We ran PET-OMAD-S (machine-learned potential) on WAl (Pm-3m) and found that its energy difference ΔE with respect to the P4/nmm phase is 442.7 meV per atom.